{"compound": "PtF5", "space_group": "P21/c", "method": "optB88-vdW//rev-vdW-DF2", "remark": "not checked against measurements; open d shells are described poorly without a U", "Gibbs formation energy at 200 °C under 1 bar F2, from solid Pt, harmonic phonons [eV per atom]": -0.952, "Gibbs formation energy at 300 °C under 1 bar F2, from solid Pt, harmonic phonons [eV per atom]": -0.888, "Gibbs formation energy at 400 °C under 1 bar F2, from solid Pt, harmonic phonons [eV per atom]": -0.824}
{"compound": "pseudomorphic Re on Mg(0001)", "system": "3 monolayers", "method": "r²SCAN+rVV10", "electronic work function (EWF) [eV]": 4.47, "shortest adlayer–Mg(substrate) interatomic distance, first adlayer [Å]": 2.85, "magnitude of the topmost atomic layer's Hirshfeld magnetic moment per atom (spin only) [μ_B]": 0.00, "surface-layer d-band centre with respect to the Fermi level [eV]": -0.83}
{"compound": "gas-phase DI channel e⁻ + HfH2Cl → 2e⁻ + HfH2⁺ + Cl", "method": "r²SCAN-D4//ωB97X-D3(BJ)", "remark": "not checked against measurements", "reaction threshold energy from thermochemistry at 0 K [eV]": 12.62}
{"compound": "Hf0.5Zr0.5O2 in the tetragonal P42/nmc structure with Al replacing 6.25% of the cations, charge-balanced by vacancies on 1.56% of the O sites", "system": "clamped to the polar phase's (001) plane at +1% biaxial strain, in its own lowest orientation, one quasi-random Hf15Zr15Al2O63 cell", "method": "r²SCAN+rVV10", "remark": "not checked against measurements; the tetragonal cell is distorted, and is tetragonal only on average", "computed band gap Eg (counting any defect levels) [eV]": 4.49}
{"compound": "CCHCH2O adsorbed on Pt(111)", "method": "RPBE//rev-vdW-DF2", "remark": "the same calculation in rev-vdW-DF2 missed its lab check", "ΔE_form with CH4, H2O and H2 gases as the energy reference [eV]": 5.23}
{"compound": "InMe3 adsorbed on Ge(100)-(2×1), with one Cl on each dimer atom", "system": "coverage 0.78 per nm², intact", "method": "rev-vdW-DF2//r²SCAN+rVV10", "remark": "not checked against measurements; at best metastable, as a reacted form is lower in r2SCAN+rVV10", "ΔE_ads (negative means binding) [eV]": -0.35}
{"compound": "2H-phase WS2 (P63/mmc) with 4.17% Ta-for-W substitution (dopant concentration 7.7×10²⁰ cm⁻³)", "system": "bulk layered crystal, periodic array of neutral dopants, at the undoped r2SCAN+rVV10 lattice, no spin-orbit coupling", "method": "TASK on r²SCAN+rVV10 geometries", "remark": "not checked against measurements", "rigid-band Fermi energy measured downward from the valence band edge of the dopant-free host at matched hole density [eV]": 0.441, "DOS at the Fermi level in the rigid-band approximation (undoped host, same hole density) [per eV per cm³]": 3e+21}
{"compound": "amorphous In-Ga-Zn oxide (In:Ga:Zn = 4:2:3)", "system": "O atom (bonded to 2 In and 1 Ga at 1.83 to 2.17 Å), defect-free, quenched sample 1", "method": "HSE06 on r²SCAN geometries", "remark": "such values missed their lab check; a learned potential made the glass", "electric quadrupole coupling constant C_Q of the O-17 nucleus [MHz]": 4.80}
{"compound": "5-atom cobalt cluster supported on monolayer HfS2 in the 1T phase", "system": "unreacted with the surface", "method": "PBEsol", "remark": "the same calculation in r2SCAN+rVV10 missed its lab check; rests on an intact structure that is metastable against reacting with the surface; the flat form isn't level", "energy of the heaped or upright form less the flat-lying form [eV]": 1.73}
{"compound": "the gas-phase dissociative electron attachment e⁻ + AsMe2(SMe) → AsMe2 + SMe⁻", "method": "B2GP-PLYP-D3(BJ)//ωB97X-D3(BJ)", "remark": "not checked against measurements", "reaction threshold energy from thermochemistry at 0 K [eV]": 0.86}
{"compound": "wurtzite AlN with In on 25% of the cation sites, with the dopants confined to every second basal plane", "system": "stress-free, Al36In12N48 cell, uniform polarization reversal through the layered hexagonal structure", "method": "r²SCAN", "remark": "the same calculation in r2SCAN+rVV10 missed its lab check; real films switch at far lower fields", "ideal coercive field from the steepest point of the switching energy profile, forward [MV/cm]": 42.8, "intrinsic coercive field from the maximum slope of the switching path, backward [MV/cm]": 42.6}
{"compound": "HfO2 in the tetragonal P42/nmc structure with Ca replacing 3.12% of the cations, charge-balanced by vacancies on 1.56% of the O sites", "system": "clamped to the polar phase's (111) plane at +2% biaxial strain, in its own lowest orientation, one quasi-random Hf31CaO63 cell", "method": "r²SCAN+rVV10", "remark": "this method missed its lab check; the tetragonal cell is distorted, and is tetragonal only on average; linear only in small fields", "εr^S (static, mean)": 30.1, "static κ normal to the film at fixed strain, fourfold axis about 55° off the film normal": 24.2, "minimum principal static dielectric constant (clamped, constant strain)": 20.6, "intermediate principal value of the clamped static dielectric tensor": 29.4, "highest principal static k value at fixed strain": 40.2}
{"compound": "bare, unpassivated (100) MgO", "system": "reacted trisilylamine (rearranged), coverage 0.71 per nm²", "method": "r²SCAN on r²SCAN+rVV10 geometries", "remark": "other products may be lower", "adsorbate-induced VL shift vs. the surface before adsorption [eV]": 1.01}
{"compound": "a single Bi adatom on Ti(0001)", "system": "unreacted with the surface", "method": "PBEsol", "remark": "the same calculation in r2SCAN+rVV10 missed its lab check; the program warned about an electronic state; the slab's magnetism may be an artefact", "energy released on adsorbing a free atom from vacuum (positive if exothermic) [eV]": 4.48}
{"compound": "gaseous AlCl2(OEt)", "system": "name: dichloro(ethoxo)aluminium", "method": "ωB97M-V//ωB97X-D3(BJ)", "O 2p contribution to the orbital from which the electron is removed in vertical ionisation [%]": 64, "C 2p contribution to the orbital from which the electron is removed in vertical ionisation [%]": 19, "H 1s contribution to the orbital from which the electron is removed in vertical ionisation [%]": 7, "Cl 3p contribution to the orbital from which the electron is removed in vertical ionisation [%]": 5, "RMS radius of the orbital vacated by vertical ionization [Å]": 1.6}
{"compound": "tetragonal (P42/nmc) HfO2 with Ga on 18.8% of the cation sites and compensating vacancies on 4.69% of the O sites", "system": "stress-free, one quasi-random Hf26Ga6O61 cell", "method": "r²SCAN+rVV10", "remark": "not checked against measurements; the tetragonal cell is distorted, and is tetragonal only on average", "computed band gap Eg (counting any defect levels) [eV]": 4.50}
{"compound": "a Si dangling bond (backed by three C) with P in place of the Si near the interface of SiO2 on the polar faces of 4H-SiC (model 3)", "system": "0.7 Å into the 4H-SiC from interface 1, the Si face, (0001), of 4H-SiC against SiO2", "method": "HSE06", "remark": "one site in one model; one charge is only metastable; this method missed its lab check", "(+2/+1) charge transition level above the VBM of 4H-SiC [eV]": -0.12}
{"compound": "4H-silicon carbide", "system": "point defect Sb_C, 4H polytype, hexagonal (h) C site, neutral, 1 unpaired electron, 1e20 defects/cm³, 300 K, relaxation-time approximation", "method": "r²SCAN + T-matrix and Boltzmann transport", "remark": "this method missed its lab check; leaves out scattering by the defect's spin or reorientation", "50% accumulation frequency of the lattice thermal conductivity [THz]": 2.6, "phonon mean free path ℓ at which the normalised accumulated κ is 50% [nm]": 790}
{"compound": "ZrAl", "space_group": "Cmcm", "system": "jump of one host Zr atom into a neighboring Zr vacancy, 4.08 Å jump with fractional vector 0, 0.32, 0.5", "method": "r²SCAN + a wind-force scattering model", "remark": "this method missed its lab check; its sign is often wrong in transition metals", "electron-wind coefficient K = Z*_wind ρ for current along the jump (negative for a push along the electron flow) [μΩ·cm]": -211, "electron-wind coefficient K = Z*_wind ρ for current along b (negative for a push along the electron flow) [μΩ·cm]": -195, "wind effective valence multiplied by resistivity, K, for current flow parallel to c (negative sign for a wind force along the electron flow) [μΩ·cm]": -255}
{"compound": "bare Si(100), with buckled dimers (p(2×2))", "system": "recoil ejection of Si from the surface, kick 25° from the outward normal at a random open azimuth to the Si atom, which has 3 Si-Si bonds to the surface and is outermost, 1.18 nm² cell at 0 K, one trajectory after a recoil of 9.555 eV", "method": "r²SCAN molecular dynamics", "force pulling the Si atom back toward the surface at 79.77 fs [eV/Å]": 0.94, "force pulling the Si atom back toward the surface at 104.48 fs [eV/Å]": 0.43}
{"compound": "dissociation of adsorbed CH2 into adsorbed CH and an adsorbed H atom on Si-terminated PtSi(011) (axes b < a < c)", "method": "harmonic transition-state theory on RPBE//rev-vdW-DF2", "log10 k_fwd (s⁻¹) at 200 °C": -4.8, "log10 k_fwd (s⁻¹) at 300 °C": -1.6, "log10 k_fwd (s⁻¹) at 400 °C": 0.6}
{"compound": "Hf0.5Zr0.5O2 in the tetragonal P42/nmc structure with Sc replacing 12.5% of the cations, charge-balanced by vacancies on 3.12% of the O sites", "system": "clamped to the polar phase's (111) plane at -2% biaxial strain, in its own lowest orientation, one quasi-random Hf14Zr14Sc4O62 cell", "method": "r²SCAN", "remark": "the same calculation in r2SCAN+rVV10 missed its lab check; the tetragonal cell is distorted, and is tetragonal only on average", "εr^S (static, mean)": 28.1, "static κ normal to the film at fixed strain, fourfold axis about 55° off the film normal": 29.7, "minimum principal static dielectric constant (clamped, constant strain)": 21.5, "intermediate principal value of the clamped static dielectric tensor": 30.0, "highest principal static k value at fixed strain": 32.8}
{"compound": "gas-phase reaction Ga(NMe2)3 → GaH(NMe2)2 + MeN=CH2", "method": "r²SCAN-D4//PBE0-D3(BJ)", "remark": "not checked against measurements", "reaction enthalpy at 298 K [kJ mol⁻¹]": 112.1}
{"compound": "α-quartz SiO2", "space_group": "P3221", "system": "interstitial H next to interstitial O, in its lowest form at each charge", "method": "HSEsol", "remark": "not checked against measurements", "lowest diagonal component of the elastic dipole tensor in its principal axes, for charge state -1 and a Fermi level at the valence band edge (positive if it swells the crystal) [eV]": 0.6, "elastic dipole tensor, middle principal component, q = -1, EF at VBM, positive if the defect expands the lattice [eV]": 5.5, "P1 in the -1 charge state for EF = Ev (elastic dipole principal values ordered P1 ≥ P2 ≥ P3, positive for dilatation of the crystal) [eV]": 7.1}
{"compound": "Ni5Al3", "space_group": "Cmmm", "system": "Al on Ni's site, site of multiplicity 4 and symmetry 2mm, with the a axis shorter than b", "method": "PBEsol + dilute-defect thermodynamics", "remark": "not checked against measurements", "apparent defect formation energy at 300 °C, stoichiometric composition [eV]": 1.51, "effective formation energy at 300 °C with 0.2 at.% excess Al [eV]": 1.07, "effective formation energy at 300 °C with 0.2 at.% excess Ni [eV]": 1.95}
{"compound": "HCHO(a) → HCO(a) + H(a) on NiSi(111)-Ni/Si", "method": "harmonic transition-state theory on rev-vdW-DF2", "remark": "this method missed its lab check on barriers", "log10 k_fwd (s⁻¹) at 200 °C": 4.5, "log10 k_fwd (s⁻¹) at 300 °C": 6.0, "log10 k_fwd (s⁻¹) at 400 °C": 7.0, "log10 of the site-normalized backward rate constant in s⁻¹ at unit coverages, 300 °C": 4.6, "log10 of the reactive sticking coefficient at 300 °C": 0.0}
{"compound": "Sb in place of one Ni atom 4.2 Å below the Al/Ni-terminated NiAl(110) surface", "method": "rev-vdW-DF2", "vertical position of Sb above the clean surface's outermost atoms [Å]": -3.98, "Δr(Sb) relative to the lattice site [Å]": 0.18, "shortest Sb–Al distance [Å]": 2.66, "shortest Sb–Ni distance [Å]": 2.73, "Bader net atomic charge Q(Sb) [e]": -1.19, "maximum host-atom displacement Δr_max [Å]": 0.40}
{"compound": "O-precovered Ir(211) (11.0 O per nm²) with adsorbed IrF", "system": "1.09 nm² cell", "method": "rev-vdW-DF2", "remark": "the layer rearranges into a higher form than its reference, and a lower one may exist; the search may have missed a lower arrangement of the layer", "net charge of the adsorbed species by Bader analysis [e]": 0.01, "ΔΦ_ads [eV]": 0.58, "largest harmonic frequency of the adsorbed species [cm^-1]": 617}
{"compound": "amorphous In-Zn oxide (In:Zn = 1:3)", "system": "O atom (bonded to 2 In and 2 Zn; 3.39 Å from the defect) at an O vacancy holding one H (charge -1; as H on metal; the missing O was bonded to 4 Zn; nearest metals Zn at 1.3 Å, Zn at 1.7 Å, Zn at 1.7 Å, Zn at 2.8 Å and In at 3.3 Å)", "method": "r²SCAN", "remark": "not checked against measurements; a learned potential made the glass; it may ionize in a larger cell; metals trap two of the electrons, and in HSE06 such forms are almost never as stable as charge +1; includes a lasting rearrangement of the glass; without the cell's charged background, about 0.2 eV higher per unit of positive charge; with the core hole its sign may differ", "initial-state O 1s core-level binding energy shift relative to the O average in the defect-free film [eV]": -0.03, "O 1s binding energy shift without final-state effects, relative to the same atom in the absence of the defect [eV]": -0.01}
{"compound": "(111)Si/SiO2 structure", "system": "O atom (bonded to 2 Si at 1.63 to 1.66 Å with an angle of 140°; 3.9 Å from the defect's centre; 0.8 Å into the amorphous SiO2 from the interface) at a Si dangling bond (backed by three Si, a centre of the Pb family) (charge 0; spin moment 1 μB; 0.9 Å into the Si from the interface) in a stack", "method": "HSE06", "remark": "one small model of the interface", "ground-state intrinsic atomic orbital (IAO) charge on the oxygen atom [e]": -0.90}
{"compound": "gas-phase reaction Rh(iPr-amd)(C2H4)2 → Rh(C2H4)2 + iPr-amd", "system": "iPr-amd: N,N'-diisopropylacetamidinato", "method": "a collision-limit estimate on r²SCAN-D4//PBE0-D3(BJ)", "remark": "not checked against measurements", "log10(k∞,max/s⁻¹) at 200 °C": -13.0, "log10(k∞,max/s⁻¹) at 300 °C": -7.0, "log10(k∞,max/s⁻¹) at 400 °C": -2.9}
{"compound": "bixbyite indium(III) oxide", "system": "(F_O + N_O) complex, charge +1, spin 1/2, about C1 symmetry, nucleus: In with 5 O at 2.13 to 2.26 Å and 1 N at 2.20 Å, 2.2 Å from the atom with the most spin", "method": "DD-PBE0 on HSE06 geometries", "remark": "the isotropic part lacks core polarization", "¹¹⁵In isotropic hyperfine constant [MHz]": -149, "axial hyperfine parameter b for indium-115 (with A∥ = a + 2b) [MHz]": -3.36}